First-principles data

At the r2SCAN+U+rVV10 level, KVWCl6 (space group R3, #146) shows a density of 3.28 g/cm³ and an energy above competing phases of 19 meV/atom.

At the DFT (r2SCAN) level, ordered NiTe0.5Se1.5 (space group P21, #4) (no spin) shows a density of 7.27 g/cm³, a cohesive energy of 3.41 eV/atom and a states at Fermi level of 0.599 per eV per atom.